DFT results

Q: What does r2SCAN with HSE06 band edges give for Er substituting for Ta (Er_Ta) in ferroelectric LiO3Ta?
A: The zero phonon line (electron capture at charge +2) is 4.04 eV, the relaxation energy (electron capture at charge +2) is 3.44 eV, the mean phonon energy (electron capture at charge +2) is 47 meV, the lower bound on the Huang Rhys factor (electron capture at charge +2) is 73.7 and the classical barrier to nonradiative capture (electron capture at charge +2) is 0.03 eV.

Task: estimate the optB88-vdW//rev-vdW-DF2 result for the rearrangement of Hf(NH)F4* into Hf(HF)NF3* on the Hf/N termination of HfN(100) (remark: the same calculation in rev-vdW-DF2 missed its lab check; no saddle, and the path may rise further).
Answer: energy of the proposed path's top above the adsorbed reactant 3.50 eV

Task: estimate the ωB97M-V/SMD//B3LYP-D4 result for the aqueous cleavage of the Si-Si bond of SiH-Si at a corner of a ten-atom cage cut from silicon and capped with H, as on a (111) face (a cluster model of silicon) by F⁻ with NH4⁺ (adduct-free direct pathway, 1 M etchant as a preformed complex, 3 added explicit waters) (remark: this method missed its lab check; the change with temperature is unreliable; rough, as its top isn't a saddle; B3LYP-D4 and ωB97M-V disagree, so the saddle may be misplaced).
Answer: Gibbs energy barrier at 80 °C (largest rise from the reactants or any minimum reached first) 120.5 kJ/mol and log10 of the Eyring rate per bond in s⁻¹ (80 °C, 1 mol/L of preassociated etchant) -5.0

Task: estimate the PBEsol on HSE06 geometries result for N on As's site next to Sn on Ga's site in zinc-blende GaAs in F-43m (charge 0, spin 1/2, about C3v symmetry, nucleus: Sn with 1 N at 2.37 Å and 3 As at 2.67 to 2.68 Å, part of the defect, 2.37 Å from the atom with the most spin) (remark: a mean over unlike nuclei or directions; the isotropic part lacks core polarization).
Answer: isotropic ¹¹⁹Sn hyperfine coupling a -6650 MHz and axial ¹¹⁹Sn hyperfine coupling b (A∥ = a + 2b) -28.0 MHz

Task: estimate the ωB97M-V//ωB97X-D3(BJ) result for the reaction of WBr3F2 with HF to form WBr2F3 and HBr in the gas phase.
Answer: Eckart tunneling factor at the highest transition state (100 °C) 1, Eckart tunneling factor at the highest transition state (200 °C) 1, Eckart tunneling factor at the highest transition state (300 °C) 1 and Eckart tunneling factor at the highest transition state (400 °C) 1

Q: What does r2SCAN+rVV10 give for the reaction TiCl4 → TiCl3* + Cl* (dissociative adsorption) on clean monoclinic WO3(001) (surface supercell of 1.08 nm²) (remark: not checked against measurements)?
A: The adsorption energy before reaction (negative if bound) is -1.13 eV, the reaction energy (from the separated reactants to the product) is -0.82 eV and the reaction energy (from the separated reactants to the product, at the best site found) is -0.93 eV.

Q: What does optB88-vdW on rev-vdW-DF2 geometries give for an ordered monolayer of the aminosilane C12H29NSi (O-H* + R-SiMe2(NMe2) → O-SiMe2R* + HNMe2, R = octyl) on hydroxylated α-Al2O3(1-102), with 4.1 terminal OH and 4.1 bridging OH per nm² (2.74 molecules per nm², 2 per cell) (remark: not checked against measurements)?
A: The reaction energy per molecule (from the uncoated surface and the gas, negative if favourable) is -1.62 eV.

Q: What does PBEsol on HSE06 geometries give for Hg on Ga's site in wurtzite GaN in P63mc (charge +1, spin 1, about Cs symmetry, nucleus: Ga with 4 N at 1.93 to 1.95 Å, 3.91 Å from the atom with the most spin, mean of 2 alike) (remark: the isotropic part lacks core polarization)?
A: The isotropic ⁶⁹Ga hyperfine coupling a is -12.2 MHz and the axial ⁶⁹Ga hyperfine coupling b (A∥ = a + 2b) is 1.22 MHz.

Task: estimate the r2SCAN result for a Zn atom (bonded to 4 O; 2.70 Å from the defect) at interstitial H (charge -1; as a hydroxyl; nearest metals Ga at 2.5 Å, Zn at 2.6 Å, Zn at 2.7 Å, Ga at 2.7 Å and Ga at 3.6 Å) in amorphous gallium-zinc oxide (1:1 Ga:Zn) (remark: not checked against measurements; a learned potential made the glass; metals trap two of the electrons; includes a lasting rearrangement of the glass; without the cell's charged background, about 0.2 eV higher per unit of positive charge; with the core hole its sign may differ).
Answer: initial-state Zn 1s binding-energy shift (relative to its element's mean in the defect-free film) -0.05 eV and initial-state Zn 1s binding-energy shift (relative to the same atom without the defect) -0.17 eV

Task: estimate the HSE06 result for a Zr–Ta defect pair (Zr_Hf–Ta_Hf) in HfO2 in Pca2_1, No. 29 (charge 0, spin 1/2, about C1 symmetry, nucleus: O with 3 Hf at 2.03 to 2.14 Å, 3.47 Å from the atom with the most spin) (remark: the electron may be partly the host's own).
Answer: net p spin on the atom (in its PAW sphere) 0.003 electrons

Q: What does r2SCAN with HSE06 band edges give for Zr substituting for Mg (Zr_Mg) in MgSe4Zn3 in P-43m, No. 215 (atomically ordered alloy)?
A: The zero phonon line (hole capture at charge +1) is 1.57 eV, the relaxation energy (hole capture at charge +1) is 0.33 eV, the mean phonon energy (hole capture at charge +1) is 24 meV, the lower bound on the Huang Rhys factor (hole capture at charge +1) is 13.7, the classical barrier to nonradiative capture (hole capture at charge +1) is 1.19 eV and the emission width at 300 K (hole capture at charge +1) is 0.32 eV.

Q: What does rev-vdW-DF2 give for the reaction Pt(acac)2(g) + 3 HCHO(g) → Pt(s) + 3 C2H4(g) + 7 CO(g) + 4 H2(g) (acac: acetylacetonate) (remark: this method missed its lab check, putting depositions too far uphill)?
A: The electronic reaction energy is 7.06 eV, the reaction free energy with each gas at 1 bar (200 °C) is -1.17 eV, the reaction free energy with each gas at 1 bar (300 °C) is -2.63 eV and the reaction free energy with each gas at 1 bar (400 °C) is -4.08 eV.